Calculated properties

With r2SCAN+rVV10, we obtain for a Ba2LaAlTe5(100) slab (Cmc2_1, no. 36) (top layer half a plane of Ba2LaAlTe5, then Ba2LaAlTe5) a filled surface states above valence top of 0.18 eV and a tensile surface stress averaged over directions of 0.2 N/m. Calculations on the interchange of one Cu atom and one La atom in lanthanum copper oxyselenide (LaCuOSe) (P4/nmm, no. 129) (charge: 0) with r2SCAN meta-GGA yield an energy to exchange two nearby atoms of 6.31 eV. Calculations on a Eu-on-Bi substitution in BiSb7Te12 (C2/m, no. 12) with r2SCAN+rVV10 with HSE06 band edges (remark: further charges may be stable) yield a unpaired electrons (charge -1) of 7. With r2SCAN with HSE06 band edges, we obtain for a Sb-on-Te substitution in AgAsTeO6 (P-31c, no. 163) (in equilibrium with the host's decomposition products) (remark: further charges may be stable) a formation energy with Fermi level at valence band top (charge -1) of 1.79 eV. With r2SCAN with HSE06 band edges, we obtain for Al on the Ta site in aluminium tantalate (AlTaO4) (Pbcn, no. 60) (remark: further charges may be stable) a zero phonon line (electron capture at charge -1) of 3.19 eV, a relaxation energy (electron capture at charge -1) of 1.25 eV, a mean phonon energy (electron capture at charge -1) of 68 meV, a lower bound on the Huang Rhys factor (electron capture at charge -1) of 18.2, a classical barrier to nonradiative capture (electron capture at charge -1) of 0.76 eV and an emission peak if radiative (electron capture at charge -1) of 1.95 eV. With HSE06 hybrid DFT, we obtain for a C-on-O substitution neighboring a Na interstitial defect in α-quartz silicon dioxide (P3_221, no. 154) a net spin moment (charge 0) of 1 μB and a net spin moment (charge -1) of 0 μB. Calculations on the (0001) surface of Zr5GeSb3 (P63/mcm) (ending in half a plane of Zr2Ge over Zr3Sb3) with r2SCAN meta-GGA yield a surface energy of 1.38 J/m2. With r2SCAN meta-GGA, we obtain for a TiNiSi-type MnCoGe(001) slab (top layer Mn, then Ge) a moment within spheres of topmost atoms (Mn) of 3.89 μB and a moment within spheres of topmost atoms (Co) of 1.49 μB.